Task: estimate the GW (G0W0@PBE) result for B3 ZnO (uniaxial [110] strain of -1.2%).
Answer: calculated smallest direct gap 1.794 eV
In experiments on unstrained ZnO (zinc blende, F-43m), the band gap is 3.27 eV.